Formula & Space group & System & Functional & Mean outward NN displacement Δr around the defect [Å] & Displacement d_max of the most displaced host atom [Å] \\
\hline
monoclinic In4Ga2P3As3 & Cm, monoclinic & neutral antisite gallium on the indium sublattice (Ga_In) (site 4 of 4), 36-atom simulation cell & r²SCAN & -0.142 & 0.150 \\